First-principles data

[HSE06] In2SeS2 (R-3m, No. 166): calculated band gap = 1.2 eV
[r2SCAN] Pb19SnO20 (P4, No. 75): volume = 21 Å³ per atom
[r²SCAN+rVV10] Pb2La2O7 (Fd-3m): bulk modulus = 151 GPa
[r2SCAN] Ni13Pd2 (P-1), (001) surface: surface energy = 2.1 J/m²
[r2SCAN] Zr2CuZn2Al (C2/m, No. 12): volume = 16 Å³ per atom
[r²SCAN+rVV10] CaAu3Ga4 (P4/mmm, No. 123), (100) surface plane: surface energy = 1.1 J/m²
[PBEsol] NaLiHfZr3N6 (P3_112, No. 151): orbital radius of a hydrogen-like donor = 210.7 Å, static permittivity that screens a point charge = 173.8
[r2SCAN] LiSrGaN2 (P-1): net moment = 0.0 μB per atom